| Crystal | Symmetry | System | Theory | Remark | IP [eV] |
|---|---|---|---|---|---|
| HgZnTe2 | Pna21 | (100) surface, 7.7 Å film | r2SCAN+rVV10 | - | 5.29 |
| zinc molybdate | C2/c | 2D sheet, 2 layers | vdW-DF2 | - | 8.14 |
| (110)-oriented Pb4GeTe5 surface | I4 | 14.2 Å film | rev-vdW-DF2 | - | 4.61 |
| (100)-oriented SrRuSb2 surface | P4/nmm | 4.4 Å film | HSE06 | doubtful: this k-mesh is coarse for a metal | 4.44 |